{"compound": "In₂CrSbO₈", "space_group": "Cmmm", "method": "M06-SX", "computed band-gap energy [eV]": 1.7}
{"compound": "ordered Ga₀.₅Al₀.₅N", "space_group": "R3m", "system": "at 6 GPa", "method": "GW (G0W0@r²SCAN)", "computed band-gap energy [eV]": 4.6}
{"compound": "SrCsCO₃F", "space_group": "P-6m2", "method": "HSEsol", "computed band-gap energy [eV]": 5.9}
{"compound": "Al₂ZnRhSr", "space_group": "I4mm", "method": "HSEsol", "computed band-gap energy [eV]": 0.0}